formula	symmetry	case	functional	remark	result
reaction Al(CH3)3* → Al(CH3)2* + CH3* on Al-terminated θ-CuAl2(001) precovered with 2.2 Me-amd per nm²	-	1.83 nm² cell, Me-amd: N,N'-dimethylacetamidinate	RPBE//rev-vdW-DF2	the layer has a lower arrangement that the search missed; the clean surface's cell may differ in width	transition-state destabilisation relative to the clean surface, both energies referenced to the gas (positive = less stable) 0.83 eV
sapphire (alumina)	-	Zn_Al–H_i pair, total magnetic moment 1 μB for q = -1 and 0 μB for q = -2	r²SCAN + one-dimensional multiphonon theory with HSE06 coupling	one charge is never the lowest (negative U); the pair isn't bound at some charges; other routes probably dominate; such values missed their lab check badly, and real capture can be far faster	direct NMP hole capture cross section, 300 K, charge state -2 1.1e-22 cm²
wurtzite ZnO with Be on 25% of the cation sites	-	(0001) film at -1% biaxial strain, one quasi-random Zn36Be12O48 cell, lowest unconstrained path found for polarization reversal in 48 formula units	GGA-PBEsol	not checked against measurements	switching barrier Eb 47.6 meV per formula unit
amorphous gallium zinc oxide with an atomic Ga:Zn ratio of 2:1	-	O atom (neighbours Ga at 1.84 Å (which has 4 O), Ga at 1.85 Å (4 O), Ga at 2.00 Å (5 O)), quenched structure 8, no defects, broadening of 1 eV, energy axis shifted so the ZnO peak matches experiment	r²SCAN with a full core hole	not checked against measurements; a learned potential made the glass	σ_peak (O K-edge absorption, 1st of 3 peaks) 1.25 Mb; O K-edge absorption cross section at the 2nd of 3 peaks 0.95 Mb; oxygen K-edge X-ray absorption cross section at peak 3 of 3 0.42 Mb
Co (cobalt)	Fm-3m, No. 225	bound vacancy–bromine pair, ferromagnetic state	RPBE	not checked against measurements; the small cell strains the interstitial, raising its energy	log10 of the vacancy concentration per host atom required to trap 50% of the Br at 100 °C -63.6; log10 of the vacancy concentration per host atom required to trap 50% of the Br at 400 °C -35.1; log10 of the vacancy concentration per host atom required to trap 50% of the Br at 800 °C -21.8
HfN	Fm-3m	C trapped at a vacancy of Hf, C next to 1 N, host N displaced off the lattice sites	r²SCAN+rVV10 on rescaled r²SCAN geometries	not checked against measurements	interstitial C–vacancy binding energy without zero-point correction (positive = attractive) 0.78 eV; vacancy trap binding energy for the carbon interstitial (attraction positive, r2SCAN ZPVE included) 0.75 eV
α-cristobalite SiO2(101) with 4.9 single silanols per nm²	-	loss peak (mostly the O-H stretch of weakly hydrogen-bonded OH bonded to Si; the lower in wavenumber of 2 such) in the infrared difference spectrum (after less before, reacting groups only, field normal to the surface, 20 cm-1 line width) of the step O-H* + Mo(NtBu)2(NMe2)2 → O-Mo(NtBu)2(NMe2)* + HNMe2, 1.6 nm² cell	r²SCAN+rVV10	such values missed their lab check in r2SCAN+rVV10; the product may have lower forms	wave number (harmonic) 3697 cm-1
CuAu-I ordered InGaAs2	P-4m2	interstitial S, an ordered alloy, in the lowest form on its migration path	HSE	a rival form or path lies close; not checked against measurements	defect relaxation volume for q = 0 21.6 Å^3
free-standing rutile (P42/mnm) SnO2(110) slab with 2 cation layers	-	without adsorbed species	r²SCAN+rVV10	not checked against measurements	⟨d_bond⟩ in cation layer 1 from the surface (both faces averaged) 2.055 Å
clean (-111)-oriented monoclinic HfO2 surface	-	surface Hf atom (bonded to 6 O and H; 0.9 Å below the adsorbate-free surface's top heavy atom; one of 2 alike) beside intact adsorbed trisilylamine, θ = 0.76 nm⁻²	PBEsol ΔSCF on r²SCAN+rVV10 geometries	its lab check passed, but had no case like this; its calibration, in a metal, may not carry over; at best metastable, as a reacted form is lower; less sure for a transition metal in a compound	BE(Hf 4f7/2) relative to E_vac of the surface prior to adsorption (single-line experimental calibration) 21.28 eV
zircon (ZrSiO4)	-	diffusion of interstitial Sb, path: the lowest for long-range travel along one line, charge +3	r²SCAN	not checked against measurements	activation energy for migration under hydrostatic strain, volume change -1.5% 1.669 eV; activation energy for migration under hydrostatic strain, volume change +1.5% 1.752 eV; migration energy at -2% biaxial strain in the (001) plane 1.617 eV; migration energy at -1% strain under uniaxial stress along [100], most favorable orientation 1.714 eV; migration energy at +1% strain under uniaxial stress along [100], most favorable orientation 1.740 eV
clean GaAs(001)-β2(2×4)	-	reaction H2O(g) → OH* + H* (dissociative adsorption; OH goes to the Ga atom and H to the As atom) at a threefold atom at the trench's edge and the dimer atom that it bears (bare Ga and bare As), in-plane supercell area 2.55 nm²	r²SCAN+rVV10	-	d(O-Ga) of the new bond, product 1.80 Å; d(H-As) of the new bond, product 1.51 Å
β-gallium oxide	-	Fe_Ga–Zr_Ga pair, ground-state configuration in each charge state	HSE	the supercell may bias an open shell's anisotropy; not checked against measurements	Fermi level above EV at which the stable charge state changes between +1 and 0, for a hydrostatic volume change of -1.5% 3.218 eV; Fermi level above EV at which the stable charge state changes between +1 and 0, for a hydrostatic volume change of +1.5% 3.122 eV; defect level E(+1/0) − Ev, (001) biaxial strain of -2% 3.201 eV; defect level E(+1/0) − Ev, (001) biaxial strain of +2% 3.008 eV; (+1/0) charge transition level above the VBM at -1% strain under uniaxial stress along [100] 3.183 eV; (+1/0) charge transition level above the VBM at +1% strain under uniaxial stress along [100] 3.156 eV
amorphous In-Zn oxide (In:Zn = 1:3)	-	O atom (bonded to 2 In and 2 Zn; 2.63 Å from the defect) at an O vacancy (charge +2; the missing O was bonded to 1 In and 3 Zn; nearest metals Zn at 2.4 Å, In at 2.4 Å, Zn at 2.5 Å, Zn at 2.7 Å and Zn at 2.9 Å)	HSE06 on r²SCAN geometries	such values missed their lab check; a learned potential made the glass	¹⁷O NMR quadrupolar coupling parameter C_Q 4.99 MHz
initially bare ZrN(100), after replacing 4.8 N per nm² by 3 F each	-	reaction N(surface) + 3/2 F2(g) → 3 F(surface) + 1/2 N2(g), 0.84 nm² cell	r²SCAN+rVV10	not checked against measurements; a rebuilt layer, which a real surface needn't reach; its electronic state is in doubt	average reaction energy from zero to this coverage -11.74 eV
ZrSi2 (zirconium disilicide)	Cmcm, No. 63	Nb solute, Δμi ≤ 0 and vacancy E_f ≥ 0 as the only bounds on the rich limits, no limits from other compounds	RPBE on r²SCAN geometries	not checked against measurements	activation energy for interstitial diffusion at equilibrium under Zr-rich conditions, referenced to the most stable site 3.72 eV; activation energy for interstitial diffusion at equilibrium under Si-rich conditions, referenced to the most stable site 5.21 eV